Computed values

At the LAK on r²SCAN geometries level, InGaZnO4 (R3m) with Si on 11.1% of the Ga sites (1.4×10²¹ cm⁻³) (crystal with Ga and Zn in separate layers, periodic array of neutral dopants, at the undoped r2SCAN lattice, no spin-orbit coupling) (remark: not checked against measurements) shows a height of the Fermi level above the conduction band bottom of 1.298 eV. At the TASK on r²SCAN geometries level, Ge (Fd-3m) with As on 0.463% of the Ge sites (2.0×10²⁰ cm⁻³) (periodic array of neutral dopants, at the undoped r2SCAN lattice, no spin-orbit coupling, conduction band edge taken at L) (remark: not checked against measurements; the sampled k-points may miss some valleys) shows a height of the Fermi level above the conduction band bottom of 0.186 eV. At the LAK on r²SCAN geometries level, 4H-SiC (P63mc) with P on 2.08% of the C sites (1.0×10²¹ cm⁻³) (periodic array of neutral dopants, site beside 4 Si (hexagonal), at the undoped r2SCAN lattice, site symmetry 3m, no spin-orbit coupling) (remark: not checked against measurements; another form is close in energy, and other methods may prefer it) shows an electron Fermi energy (EF − Ec) from the unperturbed host band structure at the same carrier concentration of 0.324 eV and a rigid-band DOS at EF of the host at the same n-type carrier concentration of 6.7e+21 per eV per cm³. According to r2SCAN, P63mc 4H-SiC with 2.78% N occupancy of the C sublattice (1.3×10²¹ cm⁻³) (periodic array of neutral dopants, site beside 4 Si (hexagonal), at the undoped r2SCAN lattice, site symmetry 3m, no spin-orbit coupling) (remark: not checked against measurements; another form is close in energy, and other methods may prefer it) has an electron Fermi energy (EF − Ec) from the unperturbed host band structure at the same carrier concentration of 0.378 eV and a rigid-band DOS at EF of the host at the same n-type carrier concentration of 7.7e+21 per eV per cm³. According to r2SCAN, InGaZnO4 (R3m) with Si on 25% of the Zn sites (3.1×10²¹ cm⁻³) (crystal with Ga and Zn in separate layers, periodic array of neutral dopants, at the undoped r2SCAN lattice, no spin-orbit coupling) (remark: not checked against measurements) has an EF − EC (undoped host with the same number of electrons in jellium) of 2.722 eV. At the LAK on r²SCAN geometries level, monoclinic β-Ga2O3 (C2/m) with 1.67% of the Ga atoms replaced by Zr (6.3×10²⁰ cm⁻³) (periodic array of neutral dopants, site beside 6 O, at the undoped r2SCAN lattice, no spin-orbit coupling) (remark: not checked against measurements) shows an electron Fermi energy (EF − Ec) from the unperturbed host band structure at the same carrier concentration of 0.820 eV and a rigid-band DOS at EF of the host at the same n-type carrier concentration of 1.4e+21 per eV per cm³. At the LAK on r²SCAN geometries level, SnO2 (tetragonal, P42/mnm) with 2.08% Cl occupancy of the O site (1.1×10²¹ cm⁻³) (periodic array of neutral dopants, at the undoped r2SCAN lattice, site symmetry mm2, no spin-orbit coupling) (remark: not checked against measurements; another form is close in energy, and other methods may prefer it) shows an EF − EC (undoped host with the same number of electrons in jellium) of 1.253 eV. According to r2SCAN, 4H-SiC (P63mc) with Sb on 2.08% of the C sites (1.0×10²¹ cm⁻³) (periodic array of neutral dopants, site beside 4 Si (hexagonal), at the undoped r2SCAN lattice, site symmetry 3m, no spin-orbit coupling) (remark: not checked against measurements; another form is close in energy, and other methods may prefer it; the Fermi level is uncertain) has a height of the Fermi level above the conduction band bottom of 0.295 eV. According to TASK on r²SCAN geometries, SnO2 (tetragonal, P42/mnm) with 3.12% F occupancy of the O site (1.7×10²¹ cm⁻³) (periodic array of neutral dopants, at the undoped r2SCAN lattice, no spin-orbit coupling) (remark: not checked against measurements) has an electron Fermi energy (EF − Ec) from the unperturbed host band structure at the same carrier concentration of 1.494 eV and a rigid-band DOS at EF of the host at the same n-type carrier concentration of 2.3e+21 per eV per cm³. According to HSE06 on r²SCAN geometries, ZnO (hexagonal, P63mc) with 6.25% B occupancy on the Zn site (2.6×10²¹ cm⁻³) (periodic array of neutral dopants, at the undoped r2SCAN lattice, no spin-orbit coupling) (remark: not checked against measurements) has an EF − EC (undoped host with the same number of electrons in jellium) of 1.854 eV. At the LAK on r²SCAN geometries level, R3m-phase InGaZnO4 doped on the Ga site at Ge/(Ge + Ga) = 25 at.% (3.1×10²¹ Ge atoms/cm³) (crystal with Ga and Zn in separate layers, periodic array of neutral dopants, at the undoped r2SCAN lattice, no spin-orbit coupling) (remark: not checked against measurements) shows an EF − EC (undoped host with the same number of electrons in jellium) of 1.961 eV. At the TASK on r²SCAN geometries level, 3C-SiC:Bi (F-43m, 0.926% of Si sites, [Bi] = 4.5×10²⁰ cm⁻³) (periodic array of neutral dopants, at the undoped r2SCAN lattice, no spin-orbit coupling) (remark: not checked against measurements) shows an electron Fermi energy (EF − Ec) from the unperturbed host band structure at the same carrier concentration of 0.324 eV and a rigid-band DOS at EF of the host at the same n-type carrier concentration of 2.2e+21 per eV per cm³. According to HSE06 on r²SCAN geometries, SiGe (F-43m) with P on 1.56% of the Si sites (3.7×10²⁰ cm⁻³) (ordered alloy, periodic array of neutral dopants, at the undoped r2SCAN lattice, no spin-orbit coupling) (remark: not checked against measurements) has a height of the Fermi level above the conduction band bottom of 0.143 eV. According to TASK on r²SCAN geometries, SnO2 (tetragonal, P42/mnm) with 3.12% Br occupancy of the O site (1.7×10²¹ cm⁻³) (periodic array of neutral dopants, at the undoped r2SCAN lattice, site symmetry m, no spin-orbit coupling) (remark: not checked against measurements; another form is close in energy, and other methods may prefer it) has an EF − EC (undoped host with the same number of electrons in jellium) of 1.505 eV. At the r2SCAN level, the Ia-3 phase of In2O3 in which molybdenum substitutes for 6.25% of the indium atoms (1.9×10²¹ dopants per cm³) (periodic array of neutral dopants, site beside 6 O, at the undoped r2SCAN lattice, site symmetry -3, no spin-orbit coupling) (remark: not checked against measurements; another form is close in energy, and other methods may prefer it; dopant states pin the Fermi level, so the carrier count is an estimate) shows an electron Fermi energy (EF − Ec) from the unperturbed host band structure at the same carrier concentration of 0.537 eV and a rigid-band DOS at EF of the host at the same n-type carrier concentration of 6.9e+20 per eV per cm³. At the r2SCAN level, R3m-phase InGaZnO4 doped on the Zn site at Hf/(Hf + Zn) = 25 at.% (3.1×10²¹ Hf atoms/cm³) (crystal with Ga and Zn in separate layers, periodic array of neutral dopants, at the undoped r2SCAN lattice, no spin-orbit coupling) (remark: not checked against measurements) shows an EF − EC (undoped host with the same number of electrons in jellium) of 2.722 eV. At the TASK on r²SCAN geometries level, ZnO (hexagonal, P63mc) with 2.78% Lu occupancy on the Zn site (1.2×10²¹ cm⁻³) (periodic array of neutral dopants, at the undoped r2SCAN lattice, no spin-orbit coupling) (remark: not checked against measurements) shows a height of the Fermi level above the conduction band bottom of 1.129 eV. At the r2SCAN level, 3C-SiC:N (F-43m, 0.926% of C sites, [N] = 4.5×10²⁰ cm⁻³) (periodic array of neutral dopants, at the undoped r2SCAN lattice, no spin-orbit coupling) (remark: not checked against measurements) shows an EF − EC (undoped host with the same number of electrons in jellium) of 0.305 eV. According to LAK on r²SCAN geometries, C2/m β-Ga2O3 with 4.17% Sn-for-Ga substitution (1.6×10²¹ dopants per cm³) (periodic array of neutral dopants, site beside 6 O, at the undoped r2SCAN lattice, site symmetry m, no spin-orbit coupling) (remark: not checked against measurements) has an EF − EC (undoped host with the same number of electrons in jellium) of 1.343 eV. At the HSE06 on r²SCAN geometries level, Ge (Fd-3m) with Te on 1.85% of the Ge sites (8.1×10²⁰ cm⁻³) (periodic array of neutral dopants, at the undoped r2SCAN lattice, no spin-orbit coupling, conduction band edge taken at L) (remark: not checked against measurements) shows an electron Fermi energy (EF − Ec) from the unperturbed host band structure at the same carrier concentration of 0.552 eV and a rigid-band DOS at EF of the host at the same n-type carrier concentration of 8.3e+21 per eV per cm³. At the TASK on r²SCAN geometries level, 3C-SiC:Sb (F-43m, 1.56% of Si sites, [Sb] = 7.6×10²⁰ cm⁻³) (periodic array of neutral dopants, at the undoped r2SCAN lattice, no spin-orbit coupling) (remark: not checked against measurements) shows an electron Fermi energy (EF − Ec) from the unperturbed host band structure at the same carrier concentration of 0.450 eV and a rigid-band DOS at EF of the host at the same n-type carrier concentration of 2.7e+21 per eV per cm³. According to TASK on r²SCAN geometries, Si (Fd-3m) with Sb on 3.12% of the Si sites (1.5×10²¹ cm⁻³) (periodic array of neutral dopants, at the undoped r2SCAN lattice, no spin-orbit coupling) (remark: not checked against measurements) has an electron Fermi energy (EF − Ec) from the unperturbed host band structure at the same carrier concentration of 0.361 eV and a rigid-band DOS at EF of the host at the same n-type carrier concentration of 7.6e+21 per eV per cm³. According to TASK on r²SCAN geometries, crystalline SiGe (F-43m) containing 6.25 Bi_Si impurities per hundred Si sites (1.5×10²¹ cm⁻³) (ordered alloy, periodic array of neutral dopants, at the undoped r2SCAN lattice, no spin-orbit coupling) (remark: not checked against measurements; the band is ill-defined at some k-points; the sampled k-points may miss some valleys) has a height of the Fermi level above the conduction band bottom of 0.365 eV. According to TASK on r²SCAN geometries, P63mc 4H-SiC with 2.78% P occupancy of the C sublattice (1.3×10²¹ cm⁻³) (periodic array of neutral dopants, site beside 4 Si (hexagonal), at the undoped r2SCAN lattice, site symmetry 3m, no spin-orbit coupling) (remark: not checked against measurements; another form is close in energy, and other methods may prefer it) has a height of the Fermi level above the conduction band bottom of 0.393 eV. At the LAK on r²SCAN geometries level, C2/m β-Ga2O3 with 4.17% Ge-for-Ga substitution (1.6×10²¹ dopants per cm³) (periodic array of neutral dopants, site beside 4 O, at the undoped r2SCAN lattice, site symmetry m, no spin-orbit coupling) (remark: not checked against measurements; another form is close in energy, and other methods may prefer it) shows an electron Fermi energy (EF − Ec) from the unperturbed host band structure at the same carrier concentration of 1.339 eV and a rigid-band DOS at EF of the host at the same n-type carrier concentration of 2.3e+21 per eV per cm³. At the r2SCAN level, N-substituted 3C-SiC (F-43m) at a doping level of 3.0×10²¹ atoms/cm³ (6.25% of C lattice positions) (periodic array of neutral dopants, at the undoped r2SCAN lattice, no spin-orbit coupling) (remark: not checked against measurements; the Fermi level is uncertain) shows a height of the Fermi level above the conduction band bottom of 0.945 eV. According to HSE06 on r²SCAN geometries, Ge (Fd-3m) with Bi on 1.56% of the Ge sites (6.8×10²⁰ cm⁻³) (periodic array of neutral dopants, at the undoped r2SCAN lattice, no spin-orbit coupling, conduction band edge taken at L) (remark: not checked against measurements; the sampled k-points may miss some valleys) has a height of the Fermi level above the conduction band bottom of 0.399 eV. According to TASK on r²SCAN geometries, β-Ga2O3 (C2/m) with Ce on 8.33% of the Ga sites (3.2×10²¹ cm⁻³) (periodic array of neutral dopants, site beside 6 O, at the undoped r2SCAN lattice, no spin-orbit coupling) (remark: not checked against measurements; dopant states pin the Fermi level, so the carrier count is an estimate) has an electron Fermi energy (EF − Ec) from the unperturbed host band structure at the same carrier concentration of 0.450 eV and a rigid-band DOS at EF of the host at the same n-type carrier concentration of 9.3e+20 per eV per cm³. At the r2SCAN level, Si3Ge (P-4m2) with Te on 4.17% of the Si sites (1.5×10²¹ cm⁻³) (ordered alloy, periodic array of neutral dopants, site beside 2 Si and 2 Ge, at the undoped r2SCAN lattice, site symmetry mm2, no spin-orbit coupling) (remark: not checked against measurements; another form is close in energy, and other methods may prefer it; the sampled k-points may miss some valleys) shows an EF − EC (undoped host with the same number of electrons in jellium) of 0.711 eV. According to LAK on r²SCAN geometries, InP (space group F-43m) doped with 6.1×10²⁰ cm⁻³ Te occupying 3.12% of the P sublattice (periodic array of neutral dopants, at the undoped r2SCAN+rVV10 lattice, no spin-orbit coupling) (remark: not checked against measurements) has an electron Fermi energy (EF − Ec) from the unperturbed host band structure at the same carrier concentration of 0.819 eV and a rigid-band DOS at EF of the host at the same n-type carrier concentration of 5.2e+21 per eV per cm³. According to LAK on r²SCAN geometries, GaN (hexagonal, P63mc) with 2.78% Se occupancy on the N site (1.2×10²¹ cm⁻³) (periodic array of neutral dopants, at the undoped r2SCAN lattice, no spin-orbit coupling) (remark: not checked against measurements) has a height of the Fermi level above the conduction band bottom of 1.272 eV. According to LAK on r²SCAN geometries, ZnO (P63mc) with I on 6.25% of the O sites (2.6×10²¹ cm⁻³) (periodic array of neutral dopants, at the undoped r2SCAN lattice, no spin-orbit coupling) (remark: not checked against measurements) has an electron Fermi energy (EF − Ec) from the unperturbed host band structure at the same carrier concentration of 1.737 eV and a rigid-band DOS at EF of the host at the same n-type carrier concentration of 3.3e+21 per eV per cm³.